Calculated properties

* TiSiO4 [F-43m]: GGA-PBEsol bulk modulus K 116 GPa
* cubic ZrC: SCAN bulk modulus K 232 GPa; vs experiment: bulk modulus 209 GPa (ultrasonic)
* Al3PAs2 [I-4m2]: DFT-LDA bulk modulus K 79 GPa
* SnGe2Si7 [R3m]: GFN1-xTB (tight binding) bulk modulus K 77 GPa
* ZrMn4Al8 [I4/mmm]: MACE-MPA-0 (machine-learned potential) bulk modulus K 104 GPa
* Zr6CoAlSb [P-62m]: MACE-MPA-0 (machine-learned potential) (remark: doubtful: it relaxed to a cell whose proportions differ from the given one's by over 8%) bulk modulus K 111 GPa
* V3PdCu3Mg [P4mm]: PET-MAD-S 1.6 (machine-learned potential) bulk modulus K 126 GPa
* Fe6PdNi [P4/mmm]: EAM (force field) (remark: doubtful: it relaxed to a cell whose proportions differ from the given one's by over 8%) bulk modulus K 171 GPa